Relaxed structures from a DFT study of CH3CCH adsorbed on Rh(100)

They can include metastable forms and reference structures, such as a clean host or a free molecule. Learned potentials proposed many of the starting structures, and made any amorphous part.

A slab (C3H4Rh80), relaxed in rev-vdW-DF2 with the first 48 atoms held:
87
Lattice="10.7803 0 0 0 10.7803 0 0 0 25" pbc="T T F"
Rh 0 0 6
Rh 2.695 0 6
Rh 5.39 0 6
Rh 8.085 0 6
Rh 0 2.695 6
Rh 2.695 2.695 6
Rh 5.39 2.695 6
Rh 8.085 2.695 6
Rh 0 5.39 6
Rh 2.695 5.39 6
Rh 5.39 5.39 6
Rh 8.085 5.39 6
Rh 0 8.085 6
Rh 2.695 8.085 6
Rh 5.39 8.085 6
Rh 8.085 8.085 6
Rh 1.347 1.347 7.906
Rh 4.043 1.347 7.906
Rh 6.738 1.347 7.906
Rh 9.433 1.347 7.906
Rh 1.347 4.043 7.906
Rh 4.043 4.043 7.906
Rh 6.738 4.043 7.906
Rh 9.433 4.043 7.906
Rh 1.347 6.738 7.906
Rh 4.043 6.738 7.906
Rh 6.738 6.738 7.906
Rh 9.433 6.738 7.906
Rh 1.347 9.433 7.906
Rh 4.043 9.433 7.906
Rh 6.738 9.433 7.906
Rh 9.433 9.433 7.906
Rh 0 0 9.811
Rh 2.695 0 9.811
Rh 5.39 0 9.811
Rh 8.085 0 9.811
Rh 0 2.695 9.811
Rh 2.695 2.695 9.811
Rh 5.39 2.695 9.811
Rh 8.085 2.695 9.811
Rh 0 5.39 9.811
Rh 2.695 5.39 9.811
Rh 5.39 5.39 9.811
Rh 8.085 5.39 9.811
Rh 0 8.085 9.811
Rh 2.695 8.085 9.811
Rh 5.39 8.085 9.811
Rh 8.085 8.085 9.811
Rh 1.353 1.343 11.725
Rh 6.732 1.343 11.725
Rh 9.433 1.348 11.736
Rh 4.043 1.354 11.74
Rh 1.347 4.042 11.735
Rh 4.043 4.043 11.748
Rh 6.738 4.042 11.735
Rh 9.433 4.043 11.728
Rh 1.353 6.743 11.726
Rh 4.043 6.732 11.741
Rh 6.731 6.743 11.726
Rh 9.433 6.74 11.735
Rh 1.349 9.434 11.729
Rh 4.043 9.433 11.728
Rh 6.736 9.434 11.729
Rh 9.433 9.435 11.732
Rh 2.691 0 13.554
Rh 5.394 0 13.554
Rh 2.684 2.689 13.555
Rh 5.401 2.689 13.555
Rh 8.099 2.693 13.627
Rh 10.766 2.693 13.627
Rh 2.686 5.396 13.557
Rh 5.399 5.396 13.556
Rh 8.102 5.396 13.62
Rh 10.763 5.396 13.621
Rh 0.007 8.096 13.55
Rh 2.691 8.085 13.555
Rh 5.394 8.085 13.555
Rh 8.078 8.096 13.55
Rh 0.007 10.772 13.551
Rh 8.079 10.772 13.551
C 9.433 3.375 15.047
C 9.431 4.795 15.097
H 9.433 2.783 15.981
H 9.433 6.636 16.258
C 9.427 5.548 16.403
H 8.531 5.278 16.989
H 10.314 5.271 16.999

A slab (C3H4Rh80), relaxed in rev-vdW-DF2 with the first 48 atoms held:
87
Lattice="10.7803 0 0 0 10.7803 0 0 0 25" pbc="T T F"
Rh 0 0 6
Rh 2.695 0 6
Rh 5.39 0 6
Rh 8.085 0 6
Rh 0 2.695 6
Rh 2.695 2.695 6
Rh 5.39 2.695 6
Rh 8.085 2.695 6
Rh 0 5.39 6
Rh 2.695 5.39 6
Rh 5.39 5.39 6
Rh 8.085 5.39 6
Rh 0 8.085 6
Rh 2.695 8.085 6
Rh 5.39 8.085 6
Rh 8.085 8.085 6
Rh 1.347 1.347 7.906
Rh 4.043 1.347 7.906
Rh 6.738 1.347 7.906
Rh 9.433 1.347 7.906
Rh 1.347 4.043 7.906
Rh 4.043 4.043 7.906
Rh 6.738 4.043 7.906
Rh 9.433 4.043 7.906
Rh 1.347 6.738 7.906
Rh 4.043 6.738 7.906
Rh 6.738 6.738 7.906
Rh 9.433 6.738 7.906
Rh 1.347 9.433 7.906
Rh 4.043 9.433 7.906
Rh 6.738 9.433 7.906
Rh 9.433 9.433 7.906
Rh 0 0 9.811
Rh 2.695 0 9.811
Rh 5.39 0 9.811
Rh 8.085 0 9.811
Rh 0 2.695 9.811
Rh 2.695 2.695 9.811
Rh 5.39 2.695 9.811
Rh 8.085 2.695 9.811
Rh 0 5.39 9.811
Rh 2.695 5.39 9.811
Rh 5.39 5.39 9.811
Rh 8.085 5.39 9.811
Rh 0 8.085 9.811
Rh 2.695 8.085 9.811
Rh 5.39 8.085 9.811
Rh 8.085 8.085 9.811
Rh 1.356 1.345 11.736
Rh 4.058 1.333 11.75
Rh 6.741 1.348 11.732
Rh 9.445 1.358 11.718
Rh 1.35 4.041 11.727
Rh 4.045 4.035 11.734
Rh 6.737 4.042 11.734
Rh 9.436 4.046 11.729
Rh 1.345 6.736 11.73
Rh 4.032 6.727 11.718
Rh 6.734 6.737 11.733
Rh 9.422 6.748 11.742
Rh 1.349 9.434 11.737
Rh 4.043 9.428 11.733
Rh 6.74 9.431 11.737
Rh 9.434 9.437 11.733
Rh 8.097 2.702 13.547
Rh 2.69 8.074 13.548
Rh 10.777 0.008 13.552
Rh 0.002 2.695 13.554
Rh 2.697 2.694 13.556
Rh 5.393 2.702 13.555
Rh -0.001 5.391 13.554
Rh 2.695 5.388 13.554
Rh 5.382 5.392 13.55
Rh 8.086 5.38 13.553
Rh 0.009 8.086 13.554
Rh 5.394 8.068 13.593
Rh 8.102 8.07 13.591
Rh 2.691 10.779 13.556
Rh 8.097 10.777 13.591
Rh 5.372 0.029 13.694
C 6.008 9.225 15.091
C 6.965 10.241 15.151
H 5.489 8.925 16.02
H 7.75 1.136 16.298
C 7.349 0.124 16.451
H 8.127 10.304 16.951
H 6.477 0.189 17.123

A slab (C3H4Rh80), relaxed in rev-vdW-DF2 with the first 48 atoms held:
87
Lattice="10.7803 0 0 0 10.7803 0 0 0 25" pbc="T T F"
Rh 0 0 6
Rh 2.695 0 6
Rh 5.39 0 6
Rh 8.085 0 6
Rh 0 2.695 6
Rh 2.695 2.695 6
Rh 5.39 2.695 6
Rh 8.085 2.695 6
Rh 0 5.39 6
Rh 2.695 5.39 6
Rh 5.39 5.39 6
Rh 8.085 5.39 6
Rh 0 8.085 6
Rh 2.695 8.085 6
Rh 5.39 8.085 6
Rh 8.085 8.085 6
Rh 1.347 1.347 7.906
Rh 4.043 1.347 7.906
Rh 6.738 1.347 7.906
Rh 9.433 1.347 7.906
Rh 1.347 4.043 7.906
Rh 4.043 4.043 7.906
Rh 6.738 4.043 7.906
Rh 9.433 4.043 7.906
Rh 1.347 6.738 7.906
Rh 4.043 6.738 7.906
Rh 6.738 6.738 7.906
Rh 9.433 6.738 7.906
Rh 1.347 9.433 7.906
Rh 4.043 9.433 7.906
Rh 6.738 9.433 7.906
Rh 9.433 9.433 7.906
Rh 0 0 9.811
Rh 2.695 0 9.811
Rh 5.39 0 9.811
Rh 8.085 0 9.811
Rh 0 2.695 9.811
Rh 2.695 2.695 9.811
Rh 5.39 2.695 9.811
Rh 8.085 2.695 9.811
Rh 0 5.39 9.811
Rh 2.695 5.39 9.811
Rh 5.39 5.39 9.811
Rh 8.085 5.39 9.811
Rh 0 8.085 9.811
Rh 2.695 8.085 9.811
Rh 5.39 8.085 9.811
Rh 8.085 8.085 9.811
Rh 4.043 1.341 11.74
Rh 9.433 1.347 11.736
Rh 1.353 1.352 11.725
Rh 6.732 1.353 11.725
Rh 1.349 4.042 11.729
Rh 4.043 4.042 11.728
Rh 6.736 4.042 11.729
Rh 9.433 4.041 11.732
Rh 1.353 6.733 11.726
Rh 4.043 6.743 11.741
Rh 6.732 6.733 11.726
Rh 9.433 6.735 11.735
Rh 1.347 9.433 11.735
Rh 4.043 9.433 11.748
Rh 6.738 9.433 11.735
Rh 9.433 9.433 11.728
Rh 2.684 0.006 13.555
Rh 5.401 0.006 13.555
Rh 8.099 0.002 13.627
Rh 10.766 0.002 13.627
Rh 0.007 2.704 13.551
Rh 2.691 2.695 13.554
Rh 5.394 2.695 13.554
Rh 8.079 2.704 13.551
Rh 0.007 5.379 13.55
Rh 2.691 5.39 13.555
Rh 5.394 5.39 13.555
Rh 8.078 5.379 13.55
Rh 2.686 8.079 13.556
Rh 5.399 8.079 13.557
Rh 8.103 8.079 13.621
Rh 10.763 8.08 13.621
C 9.431 10.1 15.047
C 9.434 8.68 15.099
H 9.431 10.691 15.982
H 9.466 6.84 16.262
C 9.435 7.928 16.406
H 8.528 8.178 16.983
H 10.31 8.226 17.009
